At the PBEsol on r²SCAN+rVV10 geometries level, a shorted capacitor of polar (Pca21) Hf0.5Zr0.5O2 (001) between Ta-ended TaN(111) electrodes (8 cation planes thick, ordered alloy, rock-salt TaN strained to fit the film, abrupt single-domain model, polarization counted from cubic fluorite, with 1/2 O removed and 1/2 N added for each outermost cation at its top interface, polarized toward the top interface) (remark: not checked against measurements; an electrode reconstructed; an electrode reconstructed in the reference capacitor; includes any change in the interface's reconstruction) shows an energy change from the stoichiometric interface (relative to O2 and N2 at 0 K, uncorrected) of 2.12 eV per O replaced.